Computed values

Within r²SCAN+rVV10, an F atom (bonded to Si; one of 2 alike) of intact adsorbed SiF2 on Ru(0001)-(2×2) with 0.25 ML of O in hcp sites (coverage 0.99 per nm²) (remark: a bond of the surface opens) is found to have a F-Si bond distance of 1.59 Å and a vertical position with respect to the top non-H surface atom prior to adsorption of 1.9 Å.
gaseous SiHCl3 (name: trichlorosilane (TCS)) was studied in binary-encounter-Bethe (BEB) theory on G0W0 levels//ωB97X-D3(BJ) (remark: not checked against measurements), where its ⟨σ$_{ion}$ v⟩ for Maxwellian electrons at kT_e = 2 eV equals 1.7e-16 m³/s, its ⟨σ$_{ion}$ v⟩ for Maxwellian electrons at kT_e = 3 eV equals 1.9e-15 m³/s, its ⟨σ$_{ion}$ v⟩ for Maxwellian electrons at kT_e = 5 eV equals 1.5e-14 m³/s and its ⟨σ$_{ion}$ v⟩ for Maxwellian electrons at kT_e = 10 eV equals 8.8e-14 m³/s.
OH adsorbed on Si-terminated PtSi(011) (axes b < a < c) precovered with 7.6 O per nm² (1.58 nm² cell) was studied in rev-vdW-DF2 (remark: this method missed its lab check on clean surfaces; the surface itself rearranges; the layer rearranges into a lower form than its reference; may include a further rebuilding of the surface), where its formation energy relative to H$_{2}$O(g) and H$_{2}$(g) equals -1.12 eV and its adsorption energy difference from the bare surface (positive if weaker) equals 0.35 eV.
Within CCSD(T)//ωB97X-D3(BJ), the gas-phase dissociative ionization e⁻ + Ti(allyl)Cl3 → Ti(allyl)Cl2⁺ + Cl + 2 e⁻ (remark: not checked against measurements; some of this molecule's thresholds have a large triples correction) is found to have a thermodynamic threshold energy at 0 K of 11.17 eV.